Simulation summary

Within DFT-r2SCAN, an In atom (bonded to 5 O; 3.20 Å from the defect) at an O vacancy holding two H (charge +2; as one H on metal and a hydroxyl; the missing O was bonded to 1 In, 1 Ga and 1 Zn; nearest metals Zn at 1.9 Å, Ga at 2.0 Å, In at 2.5 Å, Ga at 2.7 Å and Ga at 3.1 Å) in amorphous InGaZnO4 (remark: such values missed their lab check, which had only other elements; a learned potential made the glass; the sign means little, as η is near 1) is found to have a quadrupole coupling C_Q of ¹¹⁵In of 186 MHz and a field-gradient asymmetry η of 0.98.